Calculated properties

CuF6RbRu in C2/c; r²SCAN; average Bader volume of Rb: 29.6 Å3; average Bader volume of Cu: 9.1 Å3; average Bader volume of Ru: 12.3 Å3; average Bader volume of F: 14.6 Å3
Ag(BF4)3 in R3c; r²SCAN; average Bader volume of Ag: 12.8 Å3; average Bader volume of B: 1.0 Å3; average Bader volume of F: 15.0 Å3
Ca2Mg3Ag2 in C2/m; r²SCAN; average Bader volume of Ca: 16.5 Å3; average Bader volume of Mg: 15.3 Å3; average Bader volume of Ag: 47.1 Å3
Al9Hf2Ir3 in Cmcm; r²SCAN; average Bader volume of Hf: 15.7 Å3; average Bader volume of Ir: 37.4 Å3; average Bader volume of Al: 8.3 Å3